crystal	case	method	remark	net restoring force F acting on the recoiling H₃O at 6.65 fs [eV/Å]	net restoring force F acting on the recoiling H₃O at 13.52 fs [eV/Å]	net restoring force F acting on the recoiling H₃O at 20.25 fs [eV/Å]	net restoring force F acting on the recoiling H₃O at 26.98 fs [eV/Å]	net restoring force F acting on the recoiling H₃O at 34.29 fs [eV/Å]	net restoring force F acting on the recoiling H₃O at 41.39 fs [eV/Å]
initially bare amorphous HfO2, then modified (added HBr: 10.0 per nm²)	recoil ejection of H3O from the surface, kick along the outward normal to the group H3O as a whole, which has no covalent bonds to the surface and whose O lies 1.36 Å below the highest atom, 1.19 nm² cell at 0 K, one trajectory after a recoil of 6.074 eV	r2SCAN molecular dynamics	a learned potential made the glass	0.60	0.70	0.55	0.65	0.86	0.86